Kwant, on bands from HSE06 with spin-orbit coupling gives niningerite (magnesium sulfide) (remark: or more, for an indirect gap, without phonons) a tunnelling resistance at zero bias of 5 log₁₀ of Ω cm².